DFT-HSE06 predicts that a substitutional titanium atom in Si (spin-1/2 center with net charge -1 and nearly D$_{2d}$ geometry) (remark: sensitive to the k-mesh) has a summed spin population Σρ(Si) of 0.10 electrons and a summed spin population Σρ(Ti) of 0.90 electrons.